{"formula": "TbBiO2Cl2", "sg": "P4mm", "xc": "r2SCAN+rVV10", "density [g/cm³]": 7.45, "energy above competing phases [meV/atom]": -5}
{"formula": "Ba3Nb2O7", "sg": "I4/mmm", "xc": "r2SCAN+rVV10", "net moment [μB per atom]": 0.00}